Simulation summary

According to r²SCAN+rVV10, monoclinic K3NaU2Te6 [C2/m] has a sizes of spin moments (with spin-orbit coupling, U) of 2.08 μB and a net spin moment (with spin-orbit coupling) of 3.83 μB per formula unit.

According to r2SCAN meta-GGA, Y2Cu3Ag [P4mm] has a colour CIELAB (L*) of 75, a colour CIELAB (a*) of -1, a colour CIELAB (b*) of 1 and a colour CIELAB (C*) of 1.

According to r2SCAN meta-GGA, Zr2Nb2Pt [I4/mmm] has a reflectance (450 nm) of 58 %, a reflectance (550 nm) of 61 %, a reflectance (633 nm) of 66 % and a reflectance (650 nm) of 66 %.

According to r2SCAN meta-GGA, tetragonal Tl2CuPdF6 [I4/mmm] has an energy above hull of 6 meV/atom, a cohesive energy of 3.53 eV/atom, a density of 7.71 g/cm³ and a formation energy with spin-orbit coupling of -1.748 eV/atom.

At the r2SCAN meta-GGA level, orthorhombic iron mononitride (FeN) [Pmmn] shows a hole mass (along b) of 0.85 m_e, a hole mass (along a) of 1.6 m_e and a hole mass (along c) of 3.2 m_e.

At the r²SCAN with spin–orbit coupling level, Na2LiBi [P63/mmc] shows a valence spin splitting of 0.00 meV, a valence spin splitting coefficient α of 0.00 eV Å, a conduction spin splitting of 0.00 meV and a conduction spin splitting coefficient α of 0.00 eV Å.

According to r2SCAN meta-GGA, tetragonal NbRu3 [I4/mmm] has an interband ε2 (0.5 eV) of 135, an interband ε2 (0.75 eV) of 94, an interband ε2 (1 eV) of 65, an interband ε2 (1.25 eV) of 47, an interband ε2 (1.5 eV) of 44 and an interband ε2 (2 eV) of 34.

At the r2SCAN meta-GGA level, Nd2US5 [Pnma] shows an other spins edge below the valence band top of 1.09 eV and an other spins edge above the conduction band bottom of 0.33 eV.

According to r2SCAN meta-GGA, monoclinic Ca2Pt2In3Sn [Cm] has a resistivity times mean free path along worst axis of 21.0 ×10⁻¹⁶ Ω m².

According to r²SCAN+rVV10, monoclinic C10H10Cl2N6O2Zn [P21/m] has an electron effective mass of 3.00 m_e.

According to r2SCAN meta-GGA, HoCr2Si2 [I4/mmm] has a field gradient Vzz (Cr) of 2.19 ×10²¹ V/m², a field gradient's asymmetry (Cr) of 0.00, a quadrupole coupling size (Cr) of 7.93 MHz, a highest NQR line (Cr) of 3.96 MHz, a field gradient Vzz (Si) of 1.77 ×10²¹ V/m² and a field gradient's asymmetry (Si) of 0.00.

At the r²SCAN+rVV10 level, triclinic C20H18Br2O4 [P-1] shows a hole mass (at 2° from b) of 1.7 m_e, a hole mass (at 13° from a) of 5.1 m_e and a hole mass (at 11° from the normal to the ab plane) of 24 m_e.